| formula | space group | case | theory | ⁶⁷Zn quadrupolar coupling constant CQ [MHz] | Voronoi spin population of the atom [electrons] |
|---|---|---|---|---|---|
| wurtzite ZnO | P63mc | Tc on Zn's site, charge +1, spin 2, about Cs symmetry, nucleus: Zn with 4 O at 1.95 to 1.96 Å, 3.41 Å from the atom with the most spin, mean of 2 alike | PBEsol on HSE06 geometries | 7.37 | 0.017 |